First-principles data

* (0001) surface of ruthenium with every fcc hollow occupied by one hydrogen atom, C atom (in C4H9O; bonded to 2 H and 2 C; one of 2 alike) of reacted butanal (turned into C4H9O (with H from the slab, on Ru)), adsorbate coverage of 0.99 per nm²: r²SCAN on r²SCAN+rVV10 geometries (remark: other products may be lower; the hole is probably overscreened in this small cell) QTAIM charge of C in the presence of the core hole, including the hole's charge -1.06 e, increase in the adsorbate's Bader electron population with the core hole (an overestimate of the charge transfer) 0.26